[DFT-r2SCAN] Co3Al [No. 225]: average volume per atom = 11.3 A^3/atom